{"compound": "O vacancy with 2 added F atoms near the amorphous HfO2/amorphous SiO2 interface", "system": "2.0 Å into the a-HfO2 from interface 1", "method": "HSE06", "remark": "one site in one model; involves a charge at which the stack's own anions bond to each other; this method missed its lab check", "transition level above valence band of amorphous HfO2 (+2/0) [eV]": 1.11}
{"compound": "O-vacancy defect near the interface of an amorphous HfO2 film on amorphous Al2O3", "system": "1.9 Å into the a-HfO2 from interface 1", "method": "HISS", "remark": "one site in one model; a metastable level in HSE06; the same calculation in HSE06 missed its lab check", "transition level above valence band of amorphous HfO2 (+1/0) [eV]": 4.50, "transition level above valence band of amorphous HfO2 (0/-1) [eV]": 5.22, "transition level above valence band of amorphous HfO2 (-1/-2) [eV]": 5.06}